First-principles data

1. Sb in place of one Ti atom 0.8 Å below the Si/Ti-terminated TiSi(210) surface, axes b < c < a, Sb relaxes off the site: rev-vdW-DF2 (remark: this method missed its lab check on pure metals) substitution energy (Sb taken from gaseous SbH3 minus 3/2 H2, Ti returned to solid Ti) 0.74 eV, segregation energy (from the like site 5.1 Å deep, negative if this site is favored) -2.73 eV
2. H adatoms on Al-terminated D023-ZrAl₃(110), surface cell area 1.47 nm²: rev-vdW-DF2 (remark: the surface itself rearranges) work function (23.8 per nm²) 4.89 eV, mean Bader charge per adsorbate (23.8 per nm²) -0.75 e
3. orthorhombic HfO₂ (space group Pca2₁), Mg_{Hf}–Va_{O} pair, charge +1, spin 1/2, on the O site with 3 Hf at a mean 2.10 Å, about C1 symmetry, nucleus: Mg with 6 O at 2.05 to 2.27 Å, part of the defect, 2.24 Å from the atom with the most spin: PBEsol on HSE06 geometries (remark: this charge is never the stable one; the electron may be partly the host's own) quadrupole coupling eQVzz/h of ²⁵Mg -8.16 MHz, net spin on the atom (in its Voronoi cell) -0.003 electrons
4. pristine bixbyite-type Y₂O₃(111), O atom (in C5H7O2; bonded to C, and to 2 Y of the surface) of reacted acetylacetone (enol) (split into C5H7O2 (on Y) and H (on O)), adsorbed at a surface density of 0.52 × 10¹⁴ per cm²: HSE06 ΔSCF on r2SCAN+rVV10 geometries (remark: not checked against measurements; other products may be lower) core-level O 1s binding-energy shift (relative to O bonded to C in gaseous Hacac) -0.64 eV
5. the aqueous half-reaction [Ru(C6H5O7)(H2O)3] + e⁻ ⇌ [Ru(C6H5O7)(H2O)3]⁻, ligand, in any protonation state: citrate: LC-ωPBE-D3(BJ)/SMD//B3LYP-D4 with no outer waters and a literature proton hydration energy (remark: the same calculation in ωB97M-V/SMD missed its lab check; the method's mean absolute error on like measurements is 0.44 V) standard reduction potential vs SHE -0.30 V
6. decomposition of TaCl* to Ta* and Cl* on the (110) surface of Al₃Ta, Al-terminated and precovered with 17.2 Al per nm², surface cell area 1.4 nm²: RPBE//rev-vdW-DF2 (remark: the surface itself rearranges; a lower path, on which other bonds change too, may exist; the top lies below the separated reactants or products) activation barrier from the adsorbed reactant 1.41 eV
7. pristine (100) face of TiC, ordered monolayer of the phosphonic acid C12H27O3P (R-PO(OH)2 → RPO3H* + ½ H2, R = dodecyl), 1-molecule cell, 3.57 molecules/nm²: r2SCAN+rVV10 on rev-vdW-DF2 geometries (remark: this kind of calculation missed its lab check; such changes were mostly too negative) change in work function on coating -0.12 eV
8. zircon-type ZrSiO₄, Ag_{Si} center, chemical potentials referenced to the elemental phases: rev-vdW-DF2 with HSE06 band edges (remark: not converged with the cell's size; not checked against measurements) formation energy with Fermi level in mid gap 10.82 eV, most stable charge with Fermi level in mid gap -2 e
9. bare (111)-oriented Ir, band of the bend of CH bonded to two C and Ir (mixed with the bend of CH bonded to two C and Pt; the 2nd highest in wavenumber of 6 such; one mode per cell) at the reacting site after the step Pt(MeCp)Me3 → Pt(MeCp)Me2* + Me*, cell area 1.0 nm²: rev-vdW-DF2 (remark: such values missed their lab check in r2SCAN+rVV10; other bonds also changed, which the equation doesn't show; the product may have lower forms) harmonic wavenumber 1197 cm-1
10. Cu (space group Fm-3m), Ni-S pair (Ni on Cu's site and S on Cu's site), 108-site supercell, 3.66 Å apart, on lattice sites 3.57 Å apart, sharing 4 host neighbours: DFT-r2SCAN (remark: this method missed its lab check on indium's pairs in Cu and Ag) binding energy (positive if they attract) -0.025 eV
11. Si0.5Ge0.5(100)-(2×1), with one Cl on each dimer atom, one impact of a neutral 15 eV Ar atom, incident along the normal, aimed at a point 0.1 Å from the highest atom, which is Cl, on a line that passes 0.10 Å from Cl 2.0 Å above the top and 0.75 Å from Ge at the top, slab at 0 K, depths below the host's highest atom, negative above it: r2SCAN molecular dynamics (remark: one trajectory, not a mean) depth of the projectile (at 81 fs) -4.19 Å
12. hexagonal AlTi₂N (space group P6₃/mmc), In diffusing by the vacancy mechanism, replacing aluminum, with an aluminum-site vacancy as its partner: DFT-r2SCAN (remark: not checked against measurements) solute-vacancy binding energy (positive if they attract) 0.17 eV
13. AlN (space group P63mc), Be on Al's site at the threading mixed (a+c) dislocation, Burgers vector 1/3⟨11-23⟩, line along [0001], glide plane (1-100), lowest core structure found, one defect per 10.0 Å of line: DFT-r2SCAN distance from Be to its nearest atom (at the core, charge -1) 1.58 Å, Löwdin charge of Be (at the core, charge -1) 1.59 e, distance of its best site from the core's centre (charge -1) 4.7 Å, excess Voronoi volume of its best site in the clean core (charge -1) 6.3 %
14. breaking of the Si-O bond in a cluster model of SiO₂, SiF₃-OSiH₃, on reaction with HF in the aqueous phase, A-type (associative) path, +1 explicit H2O, 1 M etchant: r2SCAN-D4/SMD//B3LYP-D4 (remark: this method missed its lab check; the change with temperature is unreliable) log10 of the Eyring rate per bond in s⁻¹ (80 °C, 1 mol/L of etchant) 3.4
15. zinc-blende ZnS (space group F-43m), Va_{Zn}–Va_{Zn} pair, charge -2, atom: S with 3 Zn at 2.25 to 2.28 Å, 2.2 Å from the defect: r2SCAN ΔSCF (remark: such values missed their lab check, which had only other elements) core-level S 2p binding-energy shift (relative to the perfect crystal) -1.68 eV, initial-state part of the S 2p shift (relative to the perfect crystal) -1.72 eV, final-state (screening) part of the S 2p shift (relative to the perfect crystal) 0.04 eV
16. monoclinic ZrO₂ (space group P2₁/c), Al_{Zr}–Cl_{O} pair, charge -1, spin 1/2, on the O site with 3 Zr at a mean 2.09 Å, about C1 symmetry, nucleus: Al with 5 O at 1.82 to 2.03 Å and 1 Cl at 2.33 Å, part of the defect, 4.64 Å from the atom with the most spin: DFT-HSE06 (remark: the isotropic part lacks core polarization) principal ²⁷Al hyperfine value (smallest in size) -0.14 MHz, principal ²⁷Al hyperfine value (middle in size) -0.33 MHz, principal ²⁷Al hyperfine value (largest in size) -0.41 MHz
17. aqueous H₃PO₄ attack breaking the Si-O bond of Si(CH₂OH)(OH)₂-OSiH₃ (cluster model of a low-k dielectric film or a silane monolayer), associative pathway, 3 additional explicit waters, etchant concentration 1 mol/L: ωB97M-V/SMD//B3LYP-D4 (remark: this method missed its lab check) Gibbs energy barrier at 25 °C (largest rise from the reactants or any minimum reached first) 64.2 kJ/mol, log10 of the Eyring rate per bond in s⁻¹ (25 °C, 1 mol/L of etchant) 1.5, log10 of the second-order Eyring rate constant per bond in L mol⁻¹ s⁻¹ (25 °C, dilute limit) 1.5
18. bixbyite In₂O₃, Zr_{In}–Oᵢ pair, charge -1, on the In site with 6 O at 2.13 to 2.23 Å, atom: O with 1 Zr at 2.02 Å, 3 In at 2.14 to 2.40 Å and 4 O at 2.47 to 2.59 Å, part of the defect: PBEsol ΔSCF on r2SCAN geometries (remark: such values missed their lab check) core-level O 1s binding-energy shift (relative to the perfect crystal) -1.33 eV
19. perovskite CaTiO3 with 4 La for Ca and 4 Sc for Ti in 8 formula units, one quasi-random cell, stress-free, space group P1, pseudocubic axes a ≤ b ≤ c: DFT-PBEsol (remark: not checked against measurements; the perovskite cell's tilts and polarity may come from its cation order) mean bond angle at the anions that join octahedra 151.5 degrees, largest deviation of a cell angle from 90° 1.1 degrees
20. Mn atom dissolved interstitially in amorphous HfO₂, net charge +1, mean of per-cell minimum-energy sites: DFT-r2SCAN (remark: this method missed its lab check; a learned potential made the glass; an electronic state is unsure; charge or spin leaves the guest in some cells) distance from Mn to its nearest atom 2.00 Å
21. bare diamond(100), with symmetric dimers (2×1), O atom (in C2H5O; bonded to C, and to C of the surface) of reacted EtOH (split into C2H5O (on C) and H (on C)), adsorbed at a surface density of 0.99 × 10¹⁴ per cm²: r2SCAN on r2SCAN+rVV10 geometries (remark: other products may be lower) Bader charge of O (ground state) -1.15 e, Bader charge of O (with the core hole, counting its charge) -0.67 e, adsorbate's gain of Bader electrons with the core hole (which overstates the charge transfer) 0.31
22. aqueous conversion of [Zr(P2O7)(H2O)6] (square antiprismatic, singlet, ligand bound by 2 phosphoryl O) to [Zr(HP2O7)(OH)(H2O)4] (pentagonal bipyramidal, singlet, ligand bound by 2 phosphoryl O, protonated at phosphoryl O), balanced by liquid water; ligand, in any protonation state: pyrophosphate: r2SCAN-D4/SMD//B3LYP-D4 with no outer waters (remark: not checked against measurements) standard Gibbs energy change at 25 °C -14.6 kJ/mol
23. the reaction SiH3N(CH3)2* → N(CH3)2* + SiH3* on Si-terminated Mo3Si(110) precovered with 3.0 CO per nm², 1.35 nm² cell: harmonic transition-state theory on rev-vdW-DF2 (remark: this method missed its lab check on clean surfaces' barriers; may be too fast, as any rise to the separated fragments isn't counted) log10 of the forward rate constant in s⁻¹ (200 °C) -2.8, log10 of the forward rate constant in s⁻¹ (300 °C) 0.0, log10 of the forward rate constant in s⁻¹ (400 °C) 2.0, log10 of the reaction probability per collision from the gas (300 °C, if the layer doesn't block it) -0.1
24. pristine amorphous Al₂O₃ surface, ligand transfer O* + NbCl5 → O-NbCl4* + Cl*, which hands Cl to a top Al atom (originally bonded to 3 O), 1.11 nm² surface cell: transition-state theory on HSE06-D3(BJ)//r2SCAN+rVV10 (remark: not checked against measurements; a higher saddle may lie on the way; a ligand has nearly transferred in the adsorbed state; one patch of a glass that a learned potential made) log10 of the rate constant of crossing the barrier in s⁻¹ (from the adsorbed state, 150 °C) 2.7, log10 of the rate constant of crossing the barrier in s⁻¹ (from the adsorbed state, 250 °C) 4.5, log10 of the rate constant of crossing the barrier in s⁻¹ (from the adsorbed state, 350 °C) 5.7
25. Rh(111) (clean surface), ordered monolayer of the carboxylic acid C11H5F17O2 (R-COOH → RCOO* + ½ H2, R = 1H,1H,2H,2H-perfluorodecyl), 1-molecule cell, 2.3 molecules/nm²: rev-vdW-DF2 number of gauche bonds in the tails 0 per cell, mean number of bonds to the surface 2 per molecule, mean bond length from the molecule's O to the surface's Rh 2.08 Å
26. AlN, layered hexagonal, buckling suppressed by constraint, cation-site dopants Zn (16.7%) and Ti (16.7%), epitaxially strained to the (0001) plane of the wurtzite phase at -1% biaxial strain, single Al₃₂Zn₈Ti₈N₄₈ SQS: HSE06 on r2SCAN+rVV10 geometries (remark: not checked against measurements) energy relative to the wurtzite film 403.3 meV per formula unit
27. rutile GeO₂, As_{Ge}–Sb_{Ge} pair, most favourable atomic arrangement for each defect charge: DD-r2SCAN (remark: not checked against measurements) relaxation volume (charge 0) 16.9 Å³, slope of the formation energy with tensile biaxial strain in the (001) plane (charge 0) -313 meV/%, slope of the formation energy with tensile strain under uniaxial stress along [100] (charge 0) -82 meV/%
28. 4H-SiC (space group P63mc), Rh on C's site, 4H polytype, quasi-cubic (k) C site, charge -1, Rh relaxed off the site, no free-carrier scattering, 1e20 defects/cm³, averaged over directions: PBEsol (partly with r2SCAN force constants) + T-matrix and Boltzmann transport (remark: the same calculation in r2SCAN missed its lab check on dopants that give free carriers; the defect's scattering is probably a little low; from a small supercell, whose images affect the defect strongly) lattice thermal conductivity at 200 K 201 W/(m K), lattice thermal conductivity at 400 K 102 W/(m K), lattice thermal conductivity at 600 K 73.1 W/(m K)
29. cubic NbC (space group Fm-3m), under uniaxial tension along [110], all other stress components relaxed: DFT-r2SCAN (remark: past the first instability in r2SCAN) volume change (at 25% tensile strain) 11.5 %, volume change (at 27.5% tensile strain) 12.8 %, volume change (at 30% tensile strain) 14.4 %, volume change (at 32.5% tensile strain) 15.8 %, volume change (at 35% tensile strain) 17.5 %, volume change (at 37.5% tensile strain) 19.0 %
30. amorphous indium-gallium oxide (3:1 In:Ga), In atom (bonded to 6 O; 3.52 Å from the defect) at interstitial H (charge -1; as H on metal; nearest metals In at 1.8 Å, In at 1.9 Å, In at 3.0 Å, In at 3.1 Å and In at 3.1 Å): DFT-r2SCAN (remark: such values missed their lab check, which had only other elements; a learned potential made the glass; usually not the lowest form at this charge; the sign means little, as η is near 1) quadrupole coupling C_Q of ¹¹⁵In -152 MHz, field-gradient asymmetry η 0.91
31. adsorbed N atom on CH₂CHCHCH₂-precovered Mo(110), CH₂CHCHCH₂ precoverage 1.8 × 10¹⁴ cm⁻², surface cell area 1.12 nm²: RPBE//rev-vdW-DF2 (remark: the same calculation in rev-vdW-DF2 missed its lab check on clean surfaces; the layer has a lower arrangement that the search missed) formation energy (against NH3(g) and H2(g)) -0.68 eV, change in adsorption energy from the clean surface (positive if weaker) -0.10 eV
32. solid CuO (space group P21/c), etch reaction CuO(s) + 2 HCl(g) + 2 PMe3(g) → CuCl2(PMe3)2(g) + H2O(g): r2SCAN+rVV10 (remark: r2SCAN+rVV10 distorts this crystal's cell) overall reaction energy per atom removed -2.43 eV